First-principles data

compound	system	method	remark	result
amorphous InGaZnO4 of low density (5.24 g/cm³)	O atom (bonded to 1 In and 2 Zn; 3.10 Å from the defect) at an O vacancy holding two H (charge 0; as two H on metals; the missing O was bonded to 2 Ga and 1 Zn; nearest metals Zn at 1.7 Å, Ga at 2.0 Å, Ga at 2.7 Å, Zn at 2.8 Å and Zn at 3.5 Å)	r2SCAN meta-GGA	such values missed their lab check; a learned potential made the glass; includes a lasting rearrangement of the glass	C_Q(¹⁷O) 4.01 MHz; quadrupolar asymmetry parameter η<sub>Q</sub> 0.63
amorphous multicomponent oxide with In, Ga and Zn cations in a mole ratio of 3:1:1	O atom (bonded to 1 In and 2 Ga; 3.15 Å from the defect) at interstitial H (charge -1; as a hydroxyl; nearest metals In at 2.6 Å, In at 2.6 Å, In at 3.2 Å, Ga at 3.3 Å and Zn at 3.7 Å)	LAK on r2SCAN geometries	such values missed their lab check; a learned potential made the glass; metals trap two of the electrons, and in HSE06 such forms are almost never as stable as charge +1	C_Q(¹⁷O) 4.30 MHz
amorphous multicomponent oxide with In, Ga and Zn cations in a mole ratio of 2:1:2	O atom (bonded to 3 In at 2.08 to 2.11 Å), defect-free, quenched sample 2	r2SCAN with semicore states	such values missed their lab check; a learned potential made the glass; the sign means little, as η is near 1	C_Q(¹⁷O) -3.79 MHz
amorphous multicomponent oxide with In, Ga and Zn cations in a mole ratio of 3:1:2	O atom (bonded to 3 In and 1 Zn; to 2 In and 1 Zn without the defect; 3.06 Å from the defect) at an O vacancy holding one H (charge +1; as H on metal; the missing O was bonded to 3 In and 1 Ga; nearest metals In at 2.0 Å, In at 2.2 Å, In at 2.3 Å, Ga at 2.8 Å and Zn at 3.2 Å)	HSE06 on r2SCAN geometries	such values missed their lab check; a learned potential made the glass; the sign means little, as η is near 1	C_Q(¹⁷O) 3.06 MHz
amorphous In-Ga-Zn oxide (In:Ga:Zn = 1:4:1)	O atom (bonded to 2 Ga and 2 Zn; 3.61 Å from the defect) at interstitial H (charge -1; as H on metal; nearest metals Ga at 1.6 Å, Ga at 2.9 Å, Ga at 3.1 Å, In at 3.2 Å and In at 3.2 Å)	LAK on r2SCAN geometries	such values missed their lab check; a learned potential made the glass; usually not the lowest form at this charge; includes a lasting rearrangement of the glass	C_Q(¹⁷O) -2.39 MHz
amorphous multicomponent oxide with In, Ga and Zn cations in a mole ratio of 4:2:3	O atom (neighbours In at 2.05 Å (which has 5 O), In at 2.06 Å (5 O), In at 2.14 Å (5 O); 2.54 Å from the defect) at an O vacancy holding one H (charge -1; as H on metal; the missing O was bonded to 3 In and 1 Zn; nearest metals In at 1.9 Å, In at 2.2 Å, In at 2.2 Å, In at 2.4 Å and Zn at 2.9 Å)	LAK on r2SCAN geometries	such values missed their lab check; a learned potential made the glass; it may ionize in a larger cell; metals trap two of the electrons, and in HSE06 such forms are almost never as stable as charge +1	C_Q(¹⁷O) 2.77 MHz; quadrupolar asymmetry parameter η<sub>Q</sub> 0.23
amorphous indium zinc oxide with an atomic In:Zn ratio of 1:3	O atom (bonded to 3 In and 1 Zn; 3.70 Å from the defect) at an O vacancy (charge +2; the missing O was bonded to 1 In and 3 Zn; nearest metals Zn at 2.0 Å, Zn at 2.3 Å, In at 2.6 Å, Zn at 2.7 Å and Zn at 3.3 Å)	LAK on r2SCAN geometries	such values missed their lab check; a learned potential made the glass	C_Q(¹⁷O) 2.34 MHz
amorphous multicomponent oxide with In, Ga and Zn cations in a mole ratio of 1:3:6	O atom (bonded to 3 Zn; 3.21 Å from the defect) at an O vacancy holding one H (charge +1; as H on metal; the missing O was bonded to 2 Ga and 2 Zn; nearest metals Ga at 1.9 Å, Zn at 2.1 Å, Zn at 2.5 Å, Ga at 3.0 Å and Zn at 3.1 Å)	HSE06 on r2SCAN geometries	such values missed their lab check; a learned potential made the glass	C_Q(¹⁷O) 4.94 MHz
amorphous gallium zinc oxide with an atomic Ga:Zn ratio of 1:2	O atom (bonded to 1 Ga and 3 Zn; 3.08 Å from the defect) at interstitial H (charge -1; as H on metal; nearest metals Zn at 1.6 Å, Zn at 1.8 Å, Zn at 2.8 Å, Zn at 3.2 Å and Ga at 3.3 Å)	r2SCAN meta-GGA	such values missed their lab check; a learned potential made the glass; usually not the lowest form at this charge; includes a lasting rearrangement of the glass	C_Q(¹⁷O) -3.14 MHz; quadrupolar asymmetry parameter η<sub>Q</sub> 0.52
amorphous Ga<sub>2</sub>O<sub>3</sub>	O atom (bonded to 3 Ga; 3.75 Å from the defect) at an O vacancy (charge +2; the missing O was bonded to 2 Ga; nearest metals Ga at 2.4 Å, Ga at 2.7 Å, Ga at 3.0 Å, Ga at 3.3 Å and Ga at 3.5 Å)	LAK on r2SCAN geometries	such values missed their lab check; a learned potential made the glass	C_Q(¹⁷O) 4.61 MHz
amorphous multicomponent oxide with In, Ga and Zn cations in a mole ratio of 10:1:1	O atom (bonded to 3 In and 1 Zn; 3.91 Å from the defect) at an O vacancy (charge 0; the missing O was bonded to 4 In; nearest metals In at 2.0 Å, In at 2.0 Å, In at 2.5 Å, In at 3.0 Å and Zn at 3.4 Å)	r2SCAN meta-GGA	such values missed their lab check; a learned potential made the glass; it may ionize in a larger cell	C_Q(¹⁷O) -2.45 MHz; quadrupolar asymmetry parameter η<sub>Q</sub> 0.67
amorphous indium gallium oxide with an atomic In:Ga ratio of 1:1	O atom (bonded to 1 In and 2 Ga; 2.98 Å from the defect) at an O vacancy (charge +2; the missing O was bonded to 1 In and 3 Ga; nearest metals In at 2.0 Å, Ga at 2.3 Å, Ga at 2.5 Å, Ga at 2.6 Å and Ga at 2.9 Å)	HSE06 on r2SCAN geometries	such values missed their lab check; a learned potential made the glass	C_Q(¹⁷O) 5.67 MHz
amorphous In-Ga-Zn oxide (In:Ga:Zn = 2:1:3)	O atom (bonded to 2 Ga and 1 Zn; 3.49 Å from the defect) at interstitial H (charge +1; as a hydroxyl; nearest metals Zn at 2.3 Å, Zn at 2.4 Å, Ga at 2.5 Å, In at 2.9 Å and In at 2.9 Å)	r2SCAN meta-GGA	such values missed their lab check; a learned potential made the glass	C_Q(¹⁷O) 3.82 MHz; quadrupolar asymmetry parameter η<sub>Q</sub> 0.69
amorphous multicomponent oxide with In, Ga and Zn cations in a mole ratio of 2:2:1	O atom (bonded to 1 In and 2 Ga; to 1 In and 3 Ga without the defect; 2.80 Å from the defect) at interstitial H (charge +1; as a hydroxyl; nearest metals Ga at 2.4 Å, Zn at 2.5 Å, Ga at 2.5 Å, Ga at 2.8 Å and In at 2.9 Å)	HSE06 on r2SCAN geometries	such values missed their lab check; a learned potential made the glass; includes a lasting rearrangement of the glass	C_Q(¹⁷O) 6.17 MHz
amorphous indium gallium oxide with an atomic In:Ga ratio of 3:1	O atom (neighbours In at 2.12 Å (which has 5 O), In at 2.13 Å (5 O), In at 2.21 Å (5 O), In at 2.44 Å (6 O); 1.59 Å from the defect) at an O vacancy (charge +2; the missing O was bonded to 3 In; nearest metals In at 2.3 Å, In at 2.4 Å, In at 2.5 Å, In at 2.8 Å and Ga at 3.7 Å)	r2SCAN meta-GGA	such values missed their lab check; a learned potential made the glass	C_Q(¹⁷O) -2.79 MHz; quadrupolar asymmetry parameter η<sub>Q</sub> 0.21
amorphous multicomponent oxide with In, Ga and Zn cations in a mole ratio of 1:3:2	O atom (bonded to 1 In, 1 Ga and 2 Zn; 2.75 Å from the defect) at interstitial H (charge -1; as a hydroxyl; nearest metals Zn at 2.4 Å, Zn at 2.5 Å, Zn at 2.8 Å, In at 2.9 Å and Ga at 2.9 Å)	LAK on r2SCAN geometries	such values missed their lab check; a learned potential made the glass; metals trap two of the electrons, and in HSE06 such forms are almost never as stable as charge +1	C_Q(¹⁷O) -2.54 MHz